Computed values

* Bi10Se3 (R-3m), neutral Bi vacancy, Bi-rich: r2SCAN+rVV10 ΔEf 0.42 eV
* AgHg2InTe4 (I-42m): r2SCANh computed minimum direct band gap 0.50 eV, mass density 6.82 g/cm3, E_hull (compound itself excluded from the hull) 1 meV atom⁻¹
* Hf2ZnAl5 (Pbam): r²SCAN formation enthalpy -0.42 eV/atom
* (2-10) Zr15ReO32 surface (P1): r²SCAN surface formation energy 1.28 J m-2
* Cu7MgIn8Te16 (I-4): HSEsol total magnetic moment per atom 0.00 Bohr magnetons per atom
* InSnSe (R-3m): r2SCAN+rVV10 shear modulus μ 15 GPa, modulus of elasticity 38 GPa
* NbCo4Ga3 (Im-3m): r²SCAN largest local moment 1.10 μ_B, magnetic polarization J 0.00 T, modulus of the electron spin polarization P(EF) 0.00 %, energy by which FM order is favored over the best competing order -13 meV per magnetic atom
* Ag2Cd3Cl8 (R-3m): HSE computed band gap 3.73 eV
* Sm3GaC (Pm-3m), (100) surface: RPBE N adsorption energy (RPBE) -1.42 eV
* Mg24Zn7CrTe32 (P-42m): r2SCAN+rVV10 atomic volume 32.1 A^3/atom
* La3Cu2 (R-3): r²SCAN (remark: the magnetic order is undecided) total magnetic moment per atom 0.13 Bohr magnetons per atom
* 3R-tantalum carbosulfide: r2SCAN+D4 atomic volume 16.1 A^3/atom
* (001) triniobium aluminide surface (Cmcm): r²SCAN surface formation energy 2.27 J m-2
* (001) YZr4N6 surface (Cmcm): r²SCAN surface formation energy 1.78 J m-2
* InGa2Te3 (C2/m): HSE atomic volume 35.3 A^3/atom
* PaSnSb (I4/mmm): r²SCAN shear modulus μ 45 GPa, modulus of elasticity 116 GPa
* Ti2SbS6 (C2/m): r2SCAN+rVV10 exfoliation energy 19.1 meV Å⁻²
* CaAl2Si2-type BaMg2As2: r²SCAN mass density 4.14 g/cm3, E_hull (compound itself excluded from the hull) -122 meV atom⁻¹, atomisation energy per atom 3.39 eV/atom
* DyNiSi2 (Cmcm): r²SCAN atomic volume 16.0 A^3/atom
* Sc6TeSe5 (C2/m): r²SCAN total magnetic moment per atom 0.00 Bohr magnetons per atom
* Li4Mg (R-3m): r²SCAN bulk modulus B 18 GPa
* Bi3InS6 (P21/m): HSE06 with spin-orbit coupling computed band gap 1.41 eV
* brookite titania: r2SCAN+rVV10 shear modulus μ 91 GPa, modulus of elasticity 240 GPa [expt.: TiO2 (phase not stated): Young's modulus 289.4 GPa (single crystal); TiO2 (rutile, P42/mnm): shear modulus 110 GPa (298 K)]
* (001) Hf4Co2In3Ga2 surface (P2/m): r²SCAN surface formation energy 1.50 J m-2
* VSe7F48 (R-3): HSE06+D3 atomic volume 14.7 A^3/atom
* (311) Ta2Nb5W5 surface (C2/m): r²SCAN WF 4.68 eV
* (100) Cu2CdGeTe2Se2 surface (C2): r2SCAN+rVV10 electron affinity χ from a semilocal functional 4.49 eV, VBM depth below vacuum (semi-local functional) 4.68 eV
* cubic Zn2Ti3O8: DD-r2SCANH with spin-orbit coupling difference between the lowest direct and fundamental band gaps (E_dir − Eg) in DD-r2SCANH 0.00 eV
* ZnInAlSe4 (I-4): r²SCAN shear modulus μ 22 GPa, modulus of elasticity 56 GPa
* LiNiSbO4 (Imma), start: r²SCAN: spin-polarised G₀W₀@r2SCAN E(lowest empty d) − E_CBM (G0W0, r2SCAN starting point) 1.62 eV
* Pr3Mo2N6 (I4/mmm): r²SCAN mass density 7.40 g/cm3, E_hull (compound itself excluded from the hull) 26 meV atom⁻¹, N(EF) 0.35 per eV per atom
* NaCl-type zinc(II) sulfide: r²SCAN mass density 4.99 g/cm3, E_hull (compound itself excluded from the hull) 311 meV atom⁻¹, atomisation energy per atom 2.88 eV/atom [expt.: ZnS (zinc blende, F-43m): cohesive energy 609 kJ/mol; ZnS (α (hexagonal), P63mc): density 4.09 g/cm³ (theoretical density)]